an O vacancy with added N near the interface of SiO2 on Si0.75Ge0.25(001) strained to Si (0.3 Å into the Si0.75Ge0.25 from interface 1) was studied in hybrid DFT (HSE06) (remark: one site in one model; a metastable level; the defect moves or rebonds away from this site; this method missed its lab check), where its (+1/0) charge transition level above the VBM of Si0.75Ge0.25 equals 0.30 eV.